HSE06 + one-dimensional multiphonon theory predicts that a pair made of lithium on the gallium site and zinc on the gallium site in GaN (net spin moment: 1 μB for charge 0, 2 μB for charge -1, metastable defect configuration for charge -1) (remark: such values missed their lab check badly, and real capture can be far faster) has a direct multiphonon-emission cross section for conduction-band electron capture at 300 K, q = 0 of 2.1e-15 cm², a direct multiphonon-emission cross section for conduction-band electron capture at 150 K, q = 0 of 4.2e-16 cm², a direct multiphonon-emission cross section for conduction-band electron capture at 450 K, q = 0 of 4.1e-15 cm², a direct multiphonon electron capture coefficient at 300 K for the defect in charge state 0 of 5.6e-08 cm³/s and an Ea of the electron capture cross section around 300 K, defect initially in charge state 0 of 0.05 eV.
HSE06 + one-dimensional multiphonon theory predicts that a pair made of zirconium on the gallium site and the gallium vacancy in monoclinic Ga2O3 (at Ga sites with 4 O neighbors (average 1.84 Å) and 4 O neighbors (average 1.84 Å), spin moment 2 μB in the +2 charge state and 1 μB in the +1 charge state) (remark: the same atoms are lower as another defect; one charge is never the lowest (negative U); the pair isn't bound at some charges; the carrier changes its orbital on the way; one vibration describes it poorly; the host also self-traps holes; from an extrapolated curve; other routes probably dominate; the repulsion is overstated; such values missed their lab check badly, and real capture can be far faster) has a direct nonradiative multiphonon hole capture cross section at T = 300 K, initial charge state +1 of 8.2e-21 cm², a direct nonradiative multiphonon hole capture cross section at T = 150 K, initial charge state +1 of 2.1e-22 cm², a direct nonradiative multiphonon hole capture cross section at T = 450 K, initial charge state +1 of 4.6e-20 cm², a hole trapping coefficient at 300 K via direct multiphonon emission, trap charge state +1 prior to capture of 5e-14 cm³/s and an activation energy of the hole capture cross section near 300 K for charge state +1 of 0.12 eV.